DFT results

bare W(110), ordered monolayer of the alkyne C12H5F17 (R-C≡CH → RCC* + ½ H2, R = 1H,1H,2H,2H-perfluorodecyl), 2.83 molecules per nm², 1 per cell by r2SCAN+rVV10 on rev-vdW-DF2 geometries (remark: not checked against measurements) => reaction energy per molecule (from the uncoated surface and the gas, negative if favourable) -4.89 eV, work function of the uncoated surface 5.03 eV
clean Cu(111), ordered monolayer of the sulfonic acid C6H6O3S (R-SO3H → RSO3* + ½ H2, R = phenyl), areal density 3.64 nm⁻², 1-molecule supercell by rev-vdW-DF2 (remark: not checked against measurements) => reaction energy per molecule (from the uncoated surface and the gas, negative if favourable) -1.12 eV, reaction energy per area (from the uncoated surface and the gas, negative if favourable) -4.1 eV/nm², work function of the uncoated surface 5.07 eV
clean Mo(110), ordered monolayer of the thiol C2H6S (R-SH → RS* + ½ H2, R = ethyl), areal density 4.77 nm⁻², 1-molecule supercell by BEEF-vdW on rev-vdW-DF2 geometries (remark: not checked against measurements) => reaction energy per molecule (from the uncoated surface and the gas, negative if favourable) -2.21 eV, work function of the uncoated surface 4.79 eV
HfO2(001) (monoclinic, clean surface), ordered monolayer of the sulfonic acid C4H10O3S (R-SO3H → RSO3* + H*, R = butyl, H* on a surface anion), areal density 3.79 nm⁻², 1-molecule supercell by rev-vdW-DF2 (remark: not checked against measurements) => reaction energy per molecule (from the uncoated surface and the gas, negative if favourable) -3.09 eV, reaction energy per area (from the uncoated surface and the gas, negative if favourable) -11.7 eV/nm²
hydroxylated α-Al2O3(0001), with 15.3 bridging OH per nm², ordered monolayer of the aminosilane C10H17NSi (O-H* + R-SiMe2(NMe2) → O-SiMe2R* + HNMe2, R = phenyl), 3.41 molecules per nm², 2 per cell by optB88-vdW on rev-vdW-DF2 geometries (remark: not checked against measurements; includes a rearrangement of the surface) => reaction energy per molecule (from the uncoated surface and the gas, negative if favourable) 0.52 eV
WO3(001) (monoclinic, clean surface), ordered monolayer of the alcohol C8H18O (R-OH → RO* + H*, R = octyl, H* on a surface anion), areal density 1.84 nm⁻², 1-molecule supercell by rev-vdW-DF2 (remark: not checked against measurements; protons moved, so the layer isn't quite the equation's product) => reaction energy per molecule (from the uncoated surface and the gas, negative if favourable) -1.77 eV, reaction energy per area (from the uncoated surface and the gas, negative if favourable) -3.3 eV/nm²